Calculated properties

| Crystal | System | Theory | Remark | ΔE$_B$(In 1s, initial state) with respect to the pristine-film In average [eV] | Initial-state In 1s core-level shift (CLS) from the same atom's binding energy in the pristine structure [eV] |
|---|---|---|---|---|---|
| a-InGaZnO (In:Ga:Zn = 2:1:2) | In atom (bonded to 7 O; 3.54 Å from the defect) at interstitial H (charge -1; as H on metal; nearest metals Ga at 1.7 Å, In at 1.9 Å, In at 3.0 Å, Ga at 3.0 Å and In at 3.2 Å) | r2SCAN meta-GGA | not checked against measurements; a learned potential made the glass; usually not the lowest form at this charge; without the cell's charged background, about 0.2 eV higher per unit of positive charge; with the core hole its sign may differ | 0.06 | 0.08 |